We ran r2SCAN50 on YKSiSe₂S₂ in P2₁ (remark: doubtful: it includes the strain energy of another functional's geometry) and found that its energy of mixing from KYSiS4 and KYSiSe4 in the P21 structure is 3.555 meV/atom.